DFT results

| compound | case | functional | remark | infrared intensity per cell for polarization perpendicular to the surface [km/mol] |
|---|---|---|---|---|
| clean (2 × 1) Si(001) surface | band of the torsion of SiH2 bonded to Si (mixed with the rock of SiH2 bonded to Ge and Si; Ge-Si stretch of SiH2 bonded to Ge and Si; the higher in wavenumber of 2 such; one mode per cell) at the reacting site after the step Si2H6(g) → Si2H5* + H* (at the two atoms of one dimer (bare Si and bare Ge)), 2.4 nm² surface cell | rev-vdW-DF2 | not checked against measurements; the product may have lower forms | 1.3 |
| amorphous SiO2 with 4.1 OH per nm² | band of the O-H stretch of hydrogen-bonded OH bonded to Si (the lower in wavenumber of 2 such; one mode per cell) at the reacting site after the step O-H* + SiH3(NiPr2) → O-SiH3* + HNiPr2, 1.5 nm² cell | GGA-PBEsol | not checked against measurements; one small patch, and a learned potential made the glass; the product may have lower forms | 0.0 |